Calculated properties

HfZrTi2O8 (Cm), -0.8% biaxial strain in the (001) plane
functional: SevenNet-l3i5 (machine-learned potential)
strain energy per atom: 0.954 meV/atom
mean biaxial stress (tension positive): -1.456 GPa

MgPb₃Se₂Te₂ (R3m, rhombohedral), (101̄0) biaxial strain, ε_∥ = -3%, ε_⊥ = 0
functional: PET-OMat-S (machine-learned potential)
strain energy per atom: 17.66 meV/atom
mean biaxial stress (tension positive): -3.375 GPa

Zr₂Si (Pnma, orthorhombic), (001) plane strained biaxially by +1.2%
functional: PET-MAD-S 1.6 (machine-learned potential)
strain energy per atom: 3.265 meV/atom
mean biaxial stress (tension positive): 2.173 GPa

C₂N₄O₄S₃ (C2/c, monoclinic), (001) plane strained biaxially by -2%
functional: rVV10
strain energy per atom: 1.265 meV/atom
mean biaxial stress (tension positive): -0.725 GPa